DFT results

crystal  symmetry  theory  remark  result  experiment
W3Pt on amorphous Al2O3  -  DFT-r2SCAN  a learned potential made the glass; this method failed a lab check: effective work function on HfO₂  effective work function of the metal on the dielectric 4.57 eV  -
Fm-3m Na2S(111) on P-3m1 MgAl2C2(0001)  -  r²SCAN+rVV10 with HSE06 band edges  -  valence band offset E$_v$(Na$_2$S) − E$_v$(MgAl$_2$C$_2$) -1.18 eV; conduction band offset E$_c$(Na$_2$S) − E$_c$(MgAl$_2$C$_2$) -0.118 eV  -
P$\bar{3}$m1 Ta$_2$C(0001)/P4/nmm NaMgAs(101), coincidence cell 4  -  r²SCAN+rVV10  this method failed a lab check: work of separation  separation work 1.70 J/m2  -
Cu(111) on Zr-ended CaZrO3(010) (orthorhombic perovskite structure)  -  r²SCAN+rVV10  this method failed a lab check: a work of adhesion's change between two substrates  ideal work of separation (W$_{sep}$) 1.17 J/m2; W$_{adh}$ (upper limit 2 × metal surface energy) 1.17 J/m2; contact angle 112 °  -
I-4 ZnGa2Se4(100) on Fd-3m Ge(100)  -  r²SCAN+rVV10 with HSE06 band edges  -  valence band offset E$_v$(ZnGa$_2$Se$_4$) − E$_v$(Ge) -1.19 eV; conduction band offset E$_c$(ZnGa$_2$Se$_4$) − E$_c$(Ge) 0.564 eV  -
monolayer MgBr$_2$ stacked on monolayer WSe$_2$  -  r²SCAN+rVV10  -  interlayer binding energy per unit area 12.3 meV Å⁻²; interlayer distance 3.62 angstrom; interfacial dipole -0.0794 eV  -
P63mc PbI2(0001) [4H polytype] on F-43m CdTe(111)B  -  r²SCAN+rVV10 with HSE06 band edges  -  valence band offset E$_v$(PbI$_2$) − E$_v$(CdTe) -1.72 eV; conduction band offset E$_c$(PbI$_2$) − E$_c$(CdTe) -0.811 eV  -
In0.375Al0.4375Ga0.1875As/In0.375Ga0.625As on InP(001)  -  HSE06 + SOC  -  conduction band offset E$_c$(In$_{0.375}$Ga$_{0.625}$As) − E$_c$(In$_{0.375}$Al$_{0.4375}$Ga$_{0.1875}$As) -0.431 eV; valence band offset E$_v$(In$_{0.375}$Al$_{0.4375}$Ga$_{0.1875}$As) − E$_v$(In$_{0.375}$Ga$_{0.625}$As) -0.243 eV; theoretical band gap E$_g$ of In$_{0.375}$Al$_{0.4375}$Ga$_{0.1875}$As 1.28 eV; theoretical band gap E$_g$ of In$_{0.375}$Ga$_{0.625}$As 0.602 eV  -
P6$_3$/mmc Mg(0001)/Aem2 Bi$_2$TeO$_5$(100)  -  r²SCAN+rVV10  this method failed a lab check: work of separation  separation work 0.674 J/m2  -
P$\bar{3}$m1 HfTe$_2$(0001)/P6$_3$/mmc Ru(0001)  -  r²SCAN+rVV10  -  separation work 1.41 J/m2; minimum interfacial distance 2.60 angstrom; contact potential difference Φ(HfTe$_2$) − Φ(Ru) -0.213 eV  -
I4$_1$/a CaZnF$_4$(001) with a R$\bar{3}$m Sb$_2$Te$_3$(0001) overlayer  -  r²SCAN+rVV10 with HSE06 band edges  -  valence band offset E$_v$(Sb$_2$Te$_3$) − E$_v$(CaZnF$_4$) 5.46 eV; conduction band offset E$_c$(Sb$_2$Te$_3$) − E$_c$(CaZnF$_4$) -2.15 eV  -
C2/m Y$_2$Si$_2$O$_7$(110) with a F$\bar{4}$3m AlSb(110) overlayer  -  r²SCAN+rVV10 with HSE06 band edges  -  valence band offset E$_v$(AlSb) − E$_v$(Y$_2$Si$_2$O$_7$) 4.13 eV; conduction band offset E$_c$(AlSb) − E$_c$(Y$_2$Si$_2$O$_7$) -0.937 eV  -
Pmmn Cu$_3$Sn(001)/P$\bar{1}$ HfZrO$_4$(101) [baddeleyite (-101)]  -  r²SCAN+rVV10  -  minimum interfacial distance 1.99 angstrom; interfacial dipole 0.507 eV  -
LaGaO$_3$/K$_{0.5}$Ag$_{0.5}$TaO$_3$ heterostructure, coherently strained to (001)-oriented BaTiO$_3$  -  a dielectric-dependent hybrid + SOC  -  valence band offset E$_v$(LaGaO$_3$) − E$_v$(K$_{0.5}$Ag$_{0.5}$TaO$_3$) -0.209 eV; theoretical band gap E$_g$ of LaGaO$_3$ 5.45 eV; theoretical band gap E$_g$ of K$_{0.5}$Ag$_{0.5}$TaO$_3$ 3.58 eV  -
double perovskite strontium yttrium niobate  -  DFT-r2SCAN  -  W$_{adh}$ with Al(001) (DFT, r²SCAN) 1.04 J/m2; r2SCAN interface energy with Al(001) 1.24 J/m2; r2SCAN wetting ratio with Al(001) 0.48  -
I4/mmm Pt2Si(101) on P41212 SiO2(001), fit 3  -  r²SCAN+rVV10 with HSE06 band edges  this method failed a lab check: a barrier's change between two metals on one substrate  E$_c$ − E$_F$ at the interface 3.83 eV; E$_F$ − E$_v$ at the interface 3.73 eV  -
Pnma Bi2S3(100) on P42/mnm SnO2(100)  -  r²SCAN+rVV10  -  separation work 0.393 J/m2; minimum interfacial distance 2.42 angstrom; interfacial dipole -1.24 eV  -
P6$_3$/mmc YCuO$_2$(10$\bar{1}$0)/Fd$\bar{3}$m Si(100)  -  r²SCAN+rVV10  -  separation work 1.44 J/m2; minimum interfacial distance 1.63 angstrom; interfacial dipole -1.02 eV  -
P$\bar{4}$m2 AlInAs$_2$(112) [zincblende (110)]/Ibam Ba$_2$ZnAs$_2$(110)  -  r²SCAN+rVV10  -  separation work 0.729 J/m2; minimum interfacial distance 2.48 angstrom; interfacial dipole 1.96 eV  -
P$\bar{3}$m1 SrMg$_2$As$_2$(10$\bar{1}$1) with an I4$_1$/a BaWO$_4$(101) overlayer  -  r²SCAN+rVV10 with HSE06 band edges  -  valence band offset E$_v$(BaWO$_4$) − E$_v$(SrMg$_2$As$_2$) -4.07 eV; conduction band offset E$_c$(BaWO$_4$) − E$_c$(SrMg$_2$As$_2$) 0.291 eV  -
P6/mmm AlB$_2$(0001)/Fm$\bar{3}$m ScS(100), coincidence cell 2  -  r²SCAN+rVV10  -  separation work 2.78 J/m2; minimum interfacial distance 2.41 angstrom; contact potential difference Φ(AlB$_2$) − Φ(ScS) 3.32 eV  -
Fm-3m Fe3Si(111) on P63/mmc InSe(0001)  -  r²SCAN+rVV10  -  minimum interfacial distance 2.37 angstrom; interfacial dipole -1.19 eV  -
I$\bar{4}$3d Bi$_4$Si$_3$O$_{12}$(110) with a P4$_2$/nmc HfO$_2$(100) overlayer  -  r²SCAN+rVV10 with HSE06 band edges  -  valence band offset E$_v$(HfO$_2$) − E$_v$(Bi$_4$Si$_3$O$_{12}$) -0.00866 eV; conduction band offset E$_c$(HfO$_2$) − E$_c$(Bi$_4$Si$_3$O$_{12}$) 1.46 eV  -
orthorhombic Ba2SiO4  Pnma  DFT-r2SCAN  -  ρ$_{calc}$ 5.44 g/cm3; formation energy with respect to competing phases -76 meV/atom; cohesion energy 6.14 eV atom⁻¹  density = 5.4 g/cm³